Calculated properties

Calculations on a Zn atom (bonded to 4 O; 3.91 Å from the defect) at interstitial H (charge -1; as a hydroxyl; nearest metals Ga at 2.3 Å, Ga at 2.3 Å, Zn at 2.4 Å, Zn at 2.5 Å and In at 3.2 Å) in amorphous phase of InGaZnO4 (270 K/ps quench) with HSE06 on r2SCAN geometries (remark: such values missed their lab check; a learned potential made the glass; metals trap two of the electrons, and in HSE06 such forms are almost never as stable as charge +1; includes a lasting rearrangement of the glass) yield a ⁶⁷Zn quadrupole coupling constant (C_Q) of -31.9 MHz. With scalar-relativistic r2SCAN, we obtain for a neutral Be atom interacting with a neutral Zr atom in vacuum (lowest-energy state found, with respect to the isolated atoms) (remark: not checked against measurements; r2SCAN's free Zr atom has a configuration that isn't the lowest in CCSD(T)) an interatomic potential at 0.7 Å of 137.7 eV, an interatomic potential at 0.8 Å of 87.04 eV, an interatomic potential at 0.9 Å of 54.86 eV, an interatomic potential at 1 Å of 34.39 eV, an interatomic potential at 1.1 Å of 21.60 eV and an interatomic potential at 1.2 Å of 13.76 eV. Calculations on TiBr4 adsorbed on a full inhibitor layer of (dimethylamino)trimethylsilane (bound by SiMe3(NMe2) + H* → SiC3H9* + C2H7N; 0.7 per nm²) on methyl-functionalized amorphous SiO2 (model of SiOCH) with 2.8 Si-CH3/nm² and 1.4 OH/nm² (1.45 nm² surface unit cell) with optB88-vdW//r2SCAN+rVV10 (remark: not checked against measurements; one patch of a glass that a learned potential made; the slab may have a lower form) yield a molecular adsorption energy (negative if bound) of -0.69 eV. Calculations on the gas-phase reaction AuCl → Au + Cl with a collision-limit estimate on ωB97M-V//PBE0-D3(BJ) (remark: not checked against measurements) yield a log10 of the upper-bound first-order rate constant (s⁻¹) in the high-pressure limit at 200 °C of -17.3, a log10 of the upper-bound first-order rate constant (s⁻¹) in the high-pressure limit at 300 °C of -11.7 and a log10 of the upper-bound first-order rate constant (s⁻¹) in the high-pressure limit at 400 °C of -7.8. With r2SCAN+rVV10, we obtain for one NO molecule in borophosphosilicate glass (Si28B6P4O75, B:P:Si = 3:2:14) (most stable site in a single supercell, center 2.89 Å from the nearest unperturbed host atom, shortest guest–host distance d(N–O) = 2.78 Å, static) (remark: the glass is a bond-switching model; the search can miss sites where the gas takes an electron or reacts) a highest harmonic frequency of the guest (host atoms fixed) of 1980 cm-1, an ω_harm of the guest (2nd highest mode, fixed host) of 140 cm-1, a 3rd highest guest harmonic frequency in the frozen-host approximation of 120 cm-1, an ω_harm of the guest (4th highest mode, fixed host) of 100 cm-1, an ω_harm of the guest (5th highest mode, fixed host) of 80 cm-1 and an ω_harm of the guest (6th highest mode, fixed host) of 60 cm-1. Calculations on Se on Te's site in free-standing monolayer 2H-MoTe2 with rev-vdW-DF2 (remark: a lower bound, as the guest's own compounds aren't counted; not checked against measurements) yield an E_f(q = 0), Mo-rich, μ_Se = μ(solid Se) of -0.87 eV and an E_f(q = 0), Te-rich, μ_Se = μ(solid Se) of -0.60 eV. With PBEsol, we obtain for the crystal surface cut parallel to the (9 9 -2) plane of W in Im-3m, cubic (vicinal to (110), no surface reconstruction) (remark: not checked against measurements) a surface formation energy of 3.80 J m-2. Calculations on gaseous HCl (name: hydrogen chloride) with r2SCAN-D4//ωB97X-D3(BJ) (remark: this method's mean absolute error is over its lab check's limit) yield a vertical ionization energy of 12.66 eV. Calculations on the bimolecular gas-phase exchange TiI4 + AlH(CH3)2 → TiHI3 + Al(CH3)2I with collision-limit rate theory on r2SCAN-D4//ωB97X-D3(BJ) (remark: not checked against measurements; no saddle was found, and the real rate may be far lower) yield a decadic logarithm of an upper limit on the reaction rate constant in cm³ per molecule per second at 100 °C in the high-pressure limit of -10.9, a decadic logarithm of an upper limit on the reaction rate constant in cm³ per molecule per second at 200 °C in the high-pressure limit of -10.3, a decadic logarithm of an upper limit on the reaction rate constant in cm³ per molecule per second at 300 °C in the high-pressure limit of -9.9 and a decadic logarithm of an upper limit on the reaction rate constant in cm³ per molecule per second at 400 °C in the high-pressure limit of -9.7. Calculations on Co at the coincidence interface of Rh(111) with Si-terminated 3C-SiC(111) (one solute atom per 0.75 nm², matched at 4:3 surface cells, rotated by 30°, SiC strained by 0.7% and 0.7%) with r2SCAN (remark: not checked against measurements; an idealized interface, with no sites tried inside the SiC) yield an impurity segregation energy from substitutional solution in bulk rhodium, energetically most favourable site (negative if bound) of -0.10 eV. With scalar-relativistic ωB97M-V, we obtain for a neutral Si atom interacting with a neutral Cr atom in vacuum (lowest state found, classical two-body scattering using the repulsive portion of V(R), COM collision energy) (remark: not checked against measurements) a cross section for momentum transfer at an energy of 100 eV of 3.03 Å², a cross section for momentum transfer at an energy of 300 eV of 1.80 Å², a cross section for momentum transfer at an energy of 1000 eV of 0.825 Å² and a cross section for momentum transfer at an energy of 3000 eV of 0.371 Å². Calculations on gaseous Ru(C2H4)(CO)2 (name: dicarbonyl(ethylene)ruthenium) with CCSD(T)//ωB97X-D3(BJ) (remark: not checked against measurements) yield a vertical ionization energy of 8.33 eV, an IP_ad of 7.32 eV, an E(neutral) − E(anion) with both at the neutral equilibrium geometry of 0.83 eV, an EA_adiab of 1.52 eV and an E(neutral) − E(anion) at the anion's equilibrium geometry of 2.89 eV. With r2SCAN+rVV10, we obtain for rock salt AlN with compensating vacancies on 2.08% of the cation sites and compensating vacancies on 2.08% of the N sites (Al47N47 periodic cell, no epitaxial constraint, relaxed lattice) an average volume per cation of 16.49 Å³. With rev-vdW-DF2, we obtain for GeH4 on O-precovered Ru(0001) (quarter monolayer, hcp hollows, 2×2 periodicity) (coverage 0.99 per nm², reacted: split into GeH3 (on Ru) and H (on Ru), 1 Ge-H bond opened) a shortest bond length between an Ge atom of the adsorbate and an Ru atom of the surface of 2.52 Å. With vdW-DF2, we obtain for the Cl2/cubic TaN(100) adsorption system (bare surface, distorted) (coverage 0.65 per nm², reacted: split into 2 × Cl (on Ta), 1 Cl-Cl bond opened) (remark: the same calculation in r2SCAN+rVV10 missed its lab check; the clean slab has a lower form in this method; the thin slab distorts; the surface is metastable, as it has a lower form) a reactive adsorption energy relative to the gas-phase molecule (negative = exothermic) of -6.47 eV. With PBE0-D3(BJ)//ωB97X-D3(BJ), we obtain for the gas-phase dissociative electron attachment e⁻ + HfCl(NH2)2 → Hf(NH2)2 + Cl⁻ (remark: not checked against measurements; the spin-orbit correction may lower a closed shell slightly too much) a thermochemical onset at 0 K of 1.81 eV.